Crystal; Space group; Functional; Imaginary part of the dielectric constant due to interband transitions at 3 eV; Imaginary part of the dielectric constant due to interband transitions at 5 eV
BaZnSn; P-6m2; r²SCAN; 15; 6.9
MgIr3Si7; R-3c; r²SCAN; 16; 17